According to TASK on r2SCAN geometries, the intrinsic stacking fault on (111) in GaP in F-43m (repeated every 44 Å) (remark: not checked against measurements) has a calculated decrease in band gap of 0.029 eV, a ΔE_v relative to the perfect crystal of 0.020 eV and a ΔE_c relative to the perfect crystal (positive = higher in energy) of -0.008 eV. According to HSE06 on r2SCAN geometries, the 3-layer microtwin on (111) in AlAs in F-43m, no. 216 (two interfaces together, periodic repeat of 59 Å) (remark: not checked against measurements; a shift away from the gap comes only from the repetition) has a calculated decrease in band gap of -0.013 eV, a ΔE_v relative to the perfect crystal of 0.020 eV and a ΔE_c relative to the perfect crystal (positive = higher in energy) of 0.032 eV.